DFT results

Crystal  Case  Functional  Absolute value of the imaginary frequency [cm^-1]  Total Hirshfeld charge of the reactant 1 fragment [e]
gas-phase transition state leading from Ru(CO)4 and SiH2Cl2 to the oxidative-addition product Ru(SiH2Cl)Cl(CO)4  singlet PES  ωB97X-D3(BJ)  134  0.21
transition state of the gas-phase reaction Hf(CH3O)(MeCp)2(CH3) + cyclo[OSiH2OSiH2] → Hf(OSiH2OSiH2CH3)(CH3O)(MeCp)2  singlet path; second reactant: a molecular model of a siloxane ring of two Si; surface modeled: silica  ωB97X-D3(BJ)  67  0.01
transition state for the gas-phase addition reaction MoOF4 + HCl → Mo(OH)ClF4  singlet PES  ωB97X-D3(BJ)  1299  0.00
gas-phase transition state leading from Ru(CO)3 and H2 to the oxidative-addition product RuH2(CO)3  step 2 of 2 on the singlet surface  ωB97X-D3(BJ)  275  -0.07